According to DFT-PBEsol, UTlF6 (No. 148) has a lowest optical phonon frequency at Γ (imaginary shown as negative) of 32.94 1/cm. At the DFT-PBEsol level, CuMn3 (No. 59) (-2.25% uniaxial strain parallel to [001]) (remark: doubtful) shows a maximum first-shell bond length around manganese of 2.525 Å and a mean strain normal to the load axis of 0.783 %. According to DFT-PBEsol, ZnFe3 (No. 166) has a total magnetic moment per atom of 0.9 μB/atom. At the DFT-r2SCAN level, RhIrGe4 (No. 123) shows a formation energy of -0.3 eV per atom. At the DFT-PBEsol level, o-MAX AlMo2TiC2 shows a formation energy of -0.5 eV per atom. According to DFT-HSE06, Ba3GeO4 (P4/mmm) has a calculated minimum direct band gap of 1.654 eV and a median energy of optical transitions of 6.987 eV. According to DFT-PBEsol, Al5Ru6Si (No. 65) has a mean atomic volume of 13 Å3/atom. At the BEEF-vdW level, RhRb5SeO2 (No. 123) shows a formation energy of -1.0 eV per atom. According to BEEF-vdW, Sn4Fe5Si (No. 123) has a total magnetic moment per atom of 0.1 μB/atom. According to DFT-PBEsol, GaAlIn2Sc8 (No. 44) (under biaxial strain of +1.5% in the (100) plane) has a mean atomic volume of 22 Å3/atom. At the DFT-PBEsol level, Zr2PbBaO6 (No. 38) shows a mean atomic volume of 15 Å3/atom. According to DFT-HSE06, V2CrFe (Fm-3m) has a density of states within about 0.2 eV of the Fermi energy of 0.226 states/eV per atom, a G_Hill of 142.6 GPa, a Hill-averaged Young's modulus of 361.7 GPa, a second-order elastic constant C11 of 550.4 GPa, a second-order elastic constant C12 of 115.7 GPa and a second-order elastic constant C44 of 106.8 GPa.